Calculations on the reaction SiH(CH3)3* → SiH(CH3)2* + CH3* on Ru(0001) precovered with 3.1 Me-amd per nm² (1.59 nm² cell, Me-amd: N,N'-dimethylacetamidinate) with harmonic transition-state theory on r2SCAN+rVV10//rev-vdW-DF2 (remark: the same calculation in rev-vdW-DF2 missed its lab check on clean surfaces' barriers; the barrier may be too high, as the path starts above the reactants' lowest state; the barrier may be too low, as DFT didn't follow the whole path; may be too fast, as any rise to the separated fragments isn't counted) yield a lg(k_fwd/s⁻¹) at 200 °C of -12.4, a lg(k_fwd/s⁻¹) at 300 °C of -8.1, a lg(k_fwd/s⁻¹) at 400 °C of -5.0 and a base-10 logarithm of the reaction probability per incident gas molecule at 300 °C, if not blocked by the layer of -20.5.
With harmonic transition-state theory on RPBE//rev-vdW-DF2, we obtain for SiH₂OC(CF₃)(CHC(CF₃)(O))* → hfac* + SiH₂* on Ir(100) (hfac: hexafluoroacetylacetonate) (remark: the saddle is mainly another motion than the bond's breaking; further bonds break past the saddle) a lg(k_fwd/s⁻¹) at 200 °C of 9.5, a lg(k_fwd/s⁻¹) at 300 °C of 10.1, a lg(k_fwd/s⁻¹) at 400 °C of 10.6 and a log10 of the reverse rate constant in s⁻¹ at 300 °C, per site at unit coverages of 5.6.
Calculations on the reaction Rh(hfac)(CO)2* → Rh(CF3C(O)CC(CF3)O)(CO)2* + H* on Rh(111) precovered with 11.4 Al per nm² (1.57 nm² cell, hfac: hexafluoroacetylacetonate) with harmonic transition-state theory on RPBE//rev-vdW-DF2 (remark: the surface itself rearranges; it may split as it lands; the layer has a lower arrangement that the search missed; the layer rearranges into a higher form than its reference, and a lower one may exist; the search may have missed a lower arrangement of the layer; may be too fast, as any rise to the separated fragments isn't counted) yield a lg(k_fwd/s⁻¹) at 200 °C of -11.0, a lg(k_fwd/s⁻¹) at 300 °C of -6.8 and a lg(k_fwd/s⁻¹) at 400 °C of -3.9.
Calculations on the reaction Zr(cyclo[CCHCHCHCH])* → Zr* + cyclo[CCHCHCHCH]* on Al-terminated D023-ZrAl3(110) with harmonic transition-state theory on rev-vdW-DF2 (remark: this method missed its lab check on barriers) yield a lg(k_fwd/s⁻¹) at 200 °C of -10.9, a lg(k_fwd/s⁻¹) at 300 °C of -6.7, a lg(k_fwd/s⁻¹) at 400 °C of -3.7 and a log10 of the reverse rate constant in s⁻¹ at 300 °C, per site at unit coverages of 7.2.
With harmonic transition-state theory on RPBE//rev-vdW-DF2, we obtain for the elementary step H₂O₂* + O* ⟶ OOH* + OH* on O-precovered Mo(110) at 10.7 O per nm² (1.12 nm² of surface per periodic cell) (remark: an adsorbed state may be short-lived; the layer has a lower arrangement that the search missed; the layer rearranges into a higher form than its reference, and a lower one may exist; only an estimate, as no saddle converged) a log₁₀(k_1/s⁻¹), forward step, per site with θ = 1 for each adsorbed reactant, T = 200 °C of 4.8, a log₁₀(k_1/s⁻¹), forward step, per site with θ = 1 for each adsorbed reactant, T = 300 °C of 6.1 and a log₁₀(k_1/s⁻¹), forward step, per site with θ = 1 for each adsorbed reactant, T = 400 °C of 7.1.
With harmonic transition-state theory on rev-vdW-DF2, we obtain for the reaction Al(EtCp)Cl2* → AlCl2* + (EtCp)* on Al/Ru-terminated RuAl(110) (remark: this method missed its lab check on barriers; an adsorbate's ring lies on the surface, and has nearly left its metal) a lg(k_fwd/s⁻¹) at 200 °C of 9.7, a lg(k_fwd/s⁻¹) at 300 °C of 10.4 and a lg(k_fwd/s⁻¹) at 400 °C of 10.9.
With harmonic transition-state theory on RPBE//rev-vdW-DF2, we obtain for cleavage of SiHCl₃* into SiHCl₂* + Cl* on a CoSi₂(111) slab terminated by Si and pre-covered by 1.8 PF₃ per nm² (1.12 nm² of surface per periodic cell) (remark: the reactant is unbound in this method, so this means little) a lg(k_fwd/s⁻¹) at 200 °C of -3.5, a lg(k_fwd/s⁻¹) at 300 °C of -0.7 and a lg(k_fwd/s⁻¹) at 400 °C of 1.2.
With harmonic transition-state theory on optB88-vdW//rev-vdW-DF2, we obtain for the reaction Ni(tmeda)Cl2* → Ni(CH3N(CH2)CH2CH2N(CH3)CH3)Cl2* + H* on Al/Ni-terminated NiAl(110) precovered with 7.3 CH3 per nm² (1.64 nm² cell, tmeda: tetramethylethylenediamine) (remark: the same calculation in rev-vdW-DF2 missed its lab check on clean surfaces' barriers; may be too fast, as any rise to the separated fragments isn't counted; further bonds break past the saddle) a lg(k_fwd/s⁻¹) at 200 °C of 0.5, a lg(k_fwd/s⁻¹) at 300 °C of 2.7 and a lg(k_fwd/s⁻¹) at 400 °C of 4.3.
Calculations on the reaction Al(C2H5)3* → Al(C2H5)2* + C2H5* on Al/Cu-terminated θ-CuAl2(101) with harmonic transition-state theory on RPBE//rev-vdW-DF2 (remark: it probably has a faster way to split; no saddle, as the path falls straight to the products) yield a lg(k_fwd/s⁻¹) at 200 °C of 11.3, a lg(k_fwd/s⁻¹) at 300 °C of 11.4, a lg(k_fwd/s⁻¹) at 400 °C of 11.5, a log10 of the reverse rate constant in s⁻¹ at 300 °C, per site at unit coverages of 6.0 and a log₁₀ of the surface reaction probability per collision from the gas phase at 300 °C of -7.7.
Calculations on MoO₂Cl₂* dissociation into MoOCl₂* and O* on the Si-terminated (112) surface of tetragonal MoSi₂ with 5.6 preadsorbed I atoms per nm² (1.24 nm² of surface per periodic cell) with harmonic transition-state theory on RPBE//rev-vdW-DF2 (remark: the surface itself rearranges; the layer rearranges into a higher form than its reference, and a lower one may exist; the search may have missed a lower arrangement of the layer; may be too fast, as any rise to the separated fragments isn't counted; the reactant is unbound in this method, so this means little) yield a lg(k_fwd/s⁻¹) at 200 °C of 7.4, a lg(k_fwd/s⁻¹) at 300 °C of 8.4 and a lg(k_fwd/s⁻¹) at 400 °C of 9.1.